Computed values

compound  space group  system  theory  remark  density of states within about 0.4 eV of the Fermi energy [states/eV per atom]
Pd4Sr2PAs3  P-4m2, no. 115  neutral As-site vacancy (4-fold site), supercell size: 40 atoms  r2SCAN+SOC  -  0.496
Ta3Nb4N7  Amm2  -  MVS  -  0.053
Heusler InNi2Sc  -  Ta replacing Sc, substituted fraction x = 1/8  DFT-r2SCAN  -  0.645
Ni3In  P63/mmc  Bi substituting for Ni, 1 in 18  DFT-PBEsol  doubtful: the average over energy may be far from the value at the Fermi level itself, and can even change the other way  0.946